| crystal | space group | case | method | remark | result |
|---|---|---|---|---|---|
| reaction Ti(N(CH3)2)2(NH2)Cl2* → Ti(N(CH3)2)2(NH2)Cl* + Cl* on N/Ti-terminated TiN(100) | - | - | harmonic transition-state theory on r²SCAN+rVV10//rev-vdW-DF2 | the same calculation in rev-vdW-DF2 missed its lab check on barriers | log10(k_f/s⁻¹) at 200 °C 5.9; log10(k_f/s⁻¹) at 300 °C 7.1; log10(k_f/s⁻¹) at 400 °C 8.0; log10(k_rev/s⁻¹) at 300 °C, per site at unit coverages 5.7 |
| atomic O adsorbed on hydroxylated anatase TiO2(001), with 4.7 terminal OH per nm² | - | coverage 0.78 per nm² | rev-vdW-DF2//r²SCAN+rVV10 | not checked against measurements; the real surface's reconstruction is left out; a bond of the surface opens | energy of adsorption, negative when adsorption is favorable -2.36 eV; ΔE_ads relative to ½ O2(g) 0.72 eV |
| tantalum(V) nitride | Cmcm, No. 63 | aluminum in an interstitial position | DD-RSH-CAM | a further charge may be stable; a lower state may be missing; this method missed its lab check | highest thermodynamically stable charge state 3 e; lowest stable charge state q 0.00 e |
| germanium | - | germanium self-interstitial, at the measured lattice, charge +1, spin 1/2, about Cs symmetry, nucleus: Ge with 4 Ge at 2.44 to 2.46 Å, 3.39 Å from the atom with the most spin, mean of 2 alike | DD-PBE0 on HSE06 geometries | this charge is never the stable one | atomic spin population (Voronoi partitioning) 0.017 electrons |
| the reaction SiCl* + H* → HCl* + Si* on Si-terminated ZrSi2(021) (axes c < a < b) | - | - | r²SCAN+rVV10//rev-vdW-DF2 | the same calculation in rev-vdW-DF2 missed its lab check | E_TS − E_IS, with the reactants adsorbed separately as the initial state 2.05 eV |
| a free-standing (110) film of 3 cation layers cut from cubic (fluorite, Fm-3m) CeO2 | - | bare | r²SCAN+rVV10 | the same calculation in HSE06 missed its lab check; the k-mesh can miss a band edge | average bulk-referenced IP of the two surfaces 5.31 eV |
| CH3COOH(ads) on clean Ni(111) | - | coverage 1.20 per nm², intact | r²SCAN+rVV10 | - | shortest adsorbate–surface O–Ni distance 1.99 Å; largest change in d(C–O) from the free to the adsorbed molecule -0.043 Å; largest change in d(O–H) from the free to the adsorbed molecule 0.036 Å; largest C-C bond length change, adsorbed minus free molecule -0.006 Å |
| CH2NCH on the Ru/Si-terminated CsCl-type RuSi(110) surface | - | - | RPBE//rev-vdW-DF2 | the same calculation in rev-vdW-DF2 missed its lab check | reaction energy to form it from the gases CH4, NH3 and H2 4.14 eV |
| gas-phase reaction Ta(NEtMe)5 → Ta(NHMe)(NEtMe)4 + C2H4 | - | - | transition-state theory on ωB97M(2)//PBE0-D3(BJ) | not checked against measurements | log10[k∞(200 °C)/s⁻¹] -16.8; log10[k∞(300 °C)/s⁻¹] -11.5; log10[k∞(400 °C)/s⁻¹] -7.8 |
| bilayer SnSe2 stacked AbC AcB with one layer rotated in plane by 180° | - | at +4% biaxial strain, sites lettered from the bottom, anions in capitals | optB86b-vdW | not checked against measurements | electrostatic potential difference (vacuum above minus vacuum below) 43.4 mV; interlayer shear mode of rigid layers 21.4 1/cm; layer-breathing phonon frequency with the layers treated as rigid 29.6 1/cm; interlayer electrostatic potential difference (top minus bottom, averaged over each layer's atoms) 47.7 mV |
| the gas-phase dissociation ReF4 → ReF3 + F | - | - | PBE0-D3(BJ)//ωB97X-D3(BJ) | not checked against measurements | bond cleavage energy at 0 K 4.67 eV |
| freestanding nanosheet of polar Pmn2_1-phase HfO2 with (010) faces and 5 cation layers | - | indexed on a 3.4 × 5.1 × 3.8 Å cell, bare | one-shot HSE06 on r²SCAN+rVV10 orbitals and geometries | not checked against measurements; the k-mesh can miss a band edge | ionization energy of the surface with the higher vacuum level 8.46 eV; lower of the two faces' vacuum levels minus the valence band edge energy 7.81 eV; electron affinity (E_vac − E_C), higher-E_vac face 3.31 eV; electron affinity (EA) on the lower-vacuum-level side 2.65 eV; computed band gap (counting any surface states) 5.16 eV |
| gaseous V(NMe2)4 | - | name: tetrakis(dimethylamido)vanadium | ωB97M-V//ωB97X-D3(BJ) | not checked against measurements | vertical ionization potential 6.90 eV; adiabatic ionization energy 6.12 eV; EA (adiabatic) 0.72 eV; anion VDE 1.29 eV |
| W((CH3)3CN)(N(CH3)2)2 adsorbed on W(110) | - | - | r²SCAN+rVV10//rev-vdW-DF2 | the same calculation in rev-vdW-DF2 missed its lab check | formation energy (reference phases: W(s), CH4(g), NH3(g), H2(g)) 3.77 eV |
| amorphous In-Ga-Zn oxide (In:Ga:Zn = 2:1:2) | - | O atom (neighbours Ga at 1.80 Å (which has 4 O), Ga at 1.89 Å (3 O), Zn at 1.95 Å (5 O); 3.0 Å from the defect) at an O vacancy holding one H (charge -1; as H on metal; the missing O was bonded to 1 In, 1 Ga and 2 Zn; nearest metals Ga at 1.5 Å, In at 1.9 Å, Zn at 2.2 Å, In at 3.0 Å and In at 3.6 Å) | DFT (r2SCAN) | such values missed their lab check; a learned potential made the glass; metals trap two of the electrons, and in HSE06 such forms are almost never as stable as charge +1 | ¹⁷O quadrupolar coupling constant C_Q 4.92 MHz; η (EFG) 0.43 |
| C2H6(ads) on Si-terminated WSi2(112), tetragonal phase | - | - | optB88-vdW//rev-vdW-DF2 | the same calculation in rev-vdW-DF2 missed its lab check | E_ad (negative = bound) -0.29 eV; formation energy w.r.t. CH4(g) + H2(g) 0.42 eV |
| lone rhodium adatom at a B step on Rh(111) whose edge has zinc in every second site | - | - | transition-state theory on RPBE with PBEsol's prefactor | the same calculation in r2SCAN+rVV10 missed its lab check on barriers; the adatom is metastable, as it's lower once it enters or rearranges the surface; the added element's arrangement is assumed | adatom jump rate per path on the terrace at 25 °C 2.1e+09 s⁻¹; adatom jump rate per path on the terrace at 100 °C 8.4e+09 s⁻¹; adatom jump rate per path on the terrace at 250 °C 4.1e+10 s⁻¹; adatom jump rate per path on the terrace at 400 °C 1e+11 s⁻¹ |
| wurtzite AlN doped with Sc (33.3% of all cation sites), with the dopants restricted to alternating c-planes | - | stress-free, Al32Sc16N48 cell, single domain | DFT (r2SCAN) | - | stiffness coefficient C11 310 GPa; stiffness coefficient C12 133 GPa; stiffness coefficient C13 129 GPa; stiffness coefficient C33 242 GPa; stiffness coefficient C44 90 GPa |
| gas-phase reaction Al(CH3CH(CH3)O)(N(CH3)2)2 → Al(N(CH3)2)2(CH3CHO) + CH3 | - | - | ωB97M-V//PBE0-D3(BJ) in PySCF | not checked against measurements | reaction enthalpy at 298 K 357.3 kJ/mol |
| amorphous multicomponent oxide with In, Ga and Zn cations in a mole ratio of 4:1:1 | - | In atom (bonded to 6 O; to 5 O without the defect; 3.60 Å from the defect) at an O vacancy (charge +2; the missing O was bonded to 2 In, 1 Ga and 1 Zn; nearest metals Ga at 2.3 Å, In at 2.3 Å, In at 2.5 Å, Zn at 2.7 Å and In at 3.6 Å) | HSE06 on r²SCAN geometries | such values missed their lab check, which had only other elements; a learned potential made the glass; includes a lasting rearrangement of the glass | C_Q (e²qQ/h) of ¹¹⁵In -179 MHz |
| amorphous Al2O3 surface with an OH density of 7.2 nm⁻² | - | reaction OH* + ethanedithiol → C2H5S2* + H2O (ethanedithiol = 1,2-ethanedithiol), 1.11 nm² cell | rev-vdW-DF2//r²SCAN+rVV10 | not checked against measurements; one patch of a glass that a learned potential made; the slab has a lower form | final-state energy with products adsorbed, relative to reactants at infinite separation -0.67 eV; overall reaction energy, separated reactants to separated products -0.15 eV; desorption energy of the gaseous by-product 0.52 eV |
| otherwise H-covered (0001) surface of 4H-SiC | - | reaction SiCl2(g) + CH3* → CH2(SiHCl2)* (insertion in a surface bond) at a surface Si atom, a neighbouring Si bears H, 0.98 nm² cell | r²SCAN+rVV10 | not checked against measurements | adsorption energy of the reactant before it reacts (negative values mean binding) -0.37 eV; reaction energy with the separated reactants as the zero of energy, to the product -1.64 eV |
| SiCl3OH(ads) → SiCl2OH(ads) + Cl(ads) on hexagonal MoSi2(10-11) (Si termination) | - | - | optB88-vdW//rev-vdW-DF2 | the same calculation in rev-vdW-DF2 missed its lab check | E_TS − E_IS, with the adsorbed reactant as initial state 1.00 eV; TS energy vs. gas-phase reactant 0.35 eV |
| bare Cu(111) slab | - | RuO4 adsorbed on a full inhibitor layer of butanoic acid (bound by nPrCOOH → C4H7O2* + ½ H2; 6.1 per nm²), less one molecule per cell,, 1.48 nm² cell, gas at 10 Pa | transition-state theory on r²SCAN+rVV10 | not checked against measurements; it binds more strongly between the inhibitors; the adsorbed precursor is ionized, so this holds only at about one per cell; with estimated vibrations | log10 θ_mol,eq (fractional, non-reactive) at 250 °C -2.5 |